First-principles data

tetragonal CaLaSe2 [I41/amd], P(Se), 1 in every 16 substituted
functional: DFT-PBEsol
electronic DOS in a window of about ±0.4 eV centered on the Fermi energy: 0.371 states/eV per atom

Ca3CoIn3Sn2 [P-62m], Mg substituting for Sn, 1 in 6
functional: DFT-PBEsol
electronic DOS in a window of about ±0.4 eV centered on the Fermi energy: 0.571 states/eV per atom